Computed values

formula & symmetry & case & method & remark & result \\
\hline
CuZn(OH)3Cl & P21/m & - & r2SCAN+rVV10 & - & energy above the ground-state hull 1 meV/atom; cohesive energy (E$_{coh}$) 3.68 eV/atom; theoretical density 3.65 g/cm³ \\
KCuHfSe$_2$S & Cmcm & evaluated at temperature T = 300 K & r²SCAN & - & v$_{median}$ of heat carriers along the axis of largest κ 1.9 km s⁻¹; median phonon lifetime (heat-carrying modes, κ$_{max}$ direction) 7.6 ps \\
hexagonal lanthanum hydroxide & - & - & r²SCAN & - & average phonon frequency of the La atoms 135 cm-1; average phonon frequency of the O atoms 348 cm-1; average phonon frequency of the H atoms 1559 cm-1 \\
C$_8$H$_8$O$_4$Zn & P$\bar{1}$ & mobile holes (h⁺) & r2SCAN with spin–orbit coupling & The holes are so heavy that they may hop rather than move in bands, which the calculation assumes & Seebeck coefficient at 900 K and a carrier concentration of 1e+18 cm⁻³ 761 μV/K; Seebeck coefficient at 900 K and a carrier concentration of 1e+19 cm⁻³ 562 μV/K; Seebeck coefficient at 900 K and a carrier concentration of 1e+20 cm⁻³ 363 μV/K; Seebeck coefficient at 900 K and a carrier concentration of 1e+21 cm⁻³ 156 μV/K \\
LiH$_2$PO$_4$ (lithium dihydrogen phosphate) & Pna2$_1$ & - & r²SCAN & - & stiffness coefficient c$_{11}$ 46.6 GPa; stiffness coefficient c$_{12}$ 20.7 GPa; stiffness coefficient c$_{13}$ 26.8 GPa; stiffness coefficient c$_{22}$ 63.1 GPa; stiffness coefficient c$_{23}$ 21.1 GPa; stiffness coefficient c$_{33}$ 63.2 GPa \\
MgCdTe2 & Pmn21 & - & r2SCAN+rVV10 & - & root-mean-square displacement of Mg along one axis at 0 K 0.064 Å; root-mean-square displacement of Cd along one axis at 0 K 0.049 Å; root-mean-square displacement of Te along one axis at 0 K 0.044 Å \\
cobaltite (cobalt sulfarsenide) & - & mobile holes (h⁺) & r2SCAN with spin–orbit coupling & The undoped crystal's own electrons and holes change the coefficient by 10 μV/K or more up to 10¹⁸ per cm³ at 900 K, and the second set's often at heavier doping and lower temperature too. Those values hang on the gap, and on giving electrons and holes the same relaxation time. r2SCAN usually makes a gap too narrow. HSE06 gives these bands a gap of 1.73 eV & peak thermoelectric power factor per relaxation time at room temperature 32 ×10¹⁰ W/(m K² s); peak thermoelectric power factor per relaxation time at 600 K 60 ×10¹⁰ W/(m K² s); peak thermoelectric power factor per relaxation time at 900 K 71 ×10¹⁰ W/(m K² s) \\
ordered Ca$_3$SbAs$_{0.5}$P$_{0.5}$ & P2$_1$/c & - & r2SCAN and r2SCAN+rVV10 & - & static dielectric constant κ 19.7 \\
Rh$_6$Sn$_5$B$_2$ & P$\bar{6}$2m & conduction electrons & r2SCAN with spin–orbit coupling & The undoped crystal's own electrons and holes change the coefficient by 10 μV/K or more up to 10²¹ per cm³ at 300 K, up to 10²¹ at 600 K and up to 10²¹ at 900 K, and the second set's often at heavier doping and lower temperature too. Those values, of which some even have their sign reversed, hang on the overlap, and on giving electrons and holes the same relaxation time. r2SCAN can close a real gap. HSE06 gives these bands no gap & Seebeck coefficient at 900 K and a carrier concentration of 1e+18 cm⁻³ 1 μV/K; Seebeck coefficient at 900 K and a carrier concentration of 1e+19 cm⁻³ 1 μV/K; Seebeck coefficient at 900 K and a carrier concentration of 1e+20 cm⁻³ 0 μV/K; Seebeck coefficient at 900 K and a carrier concentration of 1e+21 cm⁻³ -4 μV/K \\
ordered GaAs$_{0.25}$P$_{0.75}$ & P$\bar{4}$3m & - & r²SCAN & - & stiffness coefficient c$_{11}$ 136 GPa; stiffness coefficient c$_{12}$ 57.9 GPa; stiffness coefficient c$_{44}$ 69.6 GPa \\
Sr6Ru3O14 & P3 & - & r²SCAN & - & Ru–O nearest-neighbor distance 1.78 Å; Sr–O nearest-neighbor distance 2.40 Å \\
RbLiO & Pnma & - & r²SCAN & - & static dielectric constant κ 10.6 \\